According to r2SCAN+rVV10 with HSE06 band edges, V_Zn in AgZnGaTe3 (silver zinc gallium telluride) in Cm, monoclinic (remark: further charges may be stable) has a number of unpaired electrons (q = -1) of 1 and a number of unpaired electrons (q = -2) of 0.00.

At the r2SCAN+rVV10 level, a (010)-oriented surface of Ba3Zn2As4 (barium zinc arsenide) in C2/m, monoclinic (Ba3Zn2As4 termination above Ba3Zn2As4) shows a Zn surface-atom displacement along the outward normal, referenced to the slab center of -0.23 Å and an As surface-atom displacement along the outward normal, referenced to the slab center of 0.02 Å.

At the r2SCAN+rVV10 level, a (100)-oriented surface of DyScSb (dysprosium scandium antimonide) in P4/nmm, tetragonal (DyScSb termination above DyScSb) shows a Dy surface-atom displacement along the outward normal, referenced to the slab center of -0.03 Å, a Sc surface-atom displacement along the outward normal, referenced to the slab center of 0.08 Å and a Sb surface-atom displacement along the outward normal, referenced to the slab center of -0.01 Å.

According to hybrid DFT (HSE06), a (11-20)-oriented surface of CaBiO3 (calcium bismuth oxide) in R3, rhombohedral (2 O termination above O, from the bulk band edges) has a conduction band minimum below the vacuum level of 4.22 eV.